First-principles data

r²SCAN+U gives rock-salt cerium monoxide a 5d-projected local density of states at the Fermi level per eV per cerium atom of 0.55, a 4f-projected local density of states at the Fermi level per eV per cerium atom of 0.33 and a 2p-projected local density of states at the Fermi level per eV per oxygen atom of 0.039.
r²SCAN predicts that As4Ni3PdSr2 (No. 115) has a 4d-projected local density of states at the Fermi level per eV per strontium atom of 0.32, a 3d-projected local density of states at the Fermi level per eV per nickel atom of 0.79, a 4d-projected local density of states at the Fermi level per eV per palladium atom of 0.50, a 4s-projected local density of states at the Fermi level per eV per arsenic atom of 0.053 and a 4p-projected local density of states at the Fermi level per eV per arsenic atom of 0.46.
r²SCAN predicts that Cu3STe2 (No. 63) has a 3d-projected local density of states at the Fermi level per eV per copper atom of 0.22, a 5s-projected local density of states at the Fermi level per eV per tellurium atom of 0.007, a 5p-projected local density of states at the Fermi level per eV per tellurium atom of 0.42 and a 3p-projected local density of states at the Fermi level per eV per sulfur atom of 0.30.
r²SCAN+rVV10 gives Se4SnTi (No. 10) a 3d-projected local density of states at the Fermi level per eV per titanium atom of 0.18, a 5s-projected local density of states at the Fermi level per eV per tin atom of 0.096, a 5p-projected local density of states at the Fermi level per eV per tin atom of 0.020 and a 4p-projected local density of states at the Fermi level per eV per selenium atom of 0.32.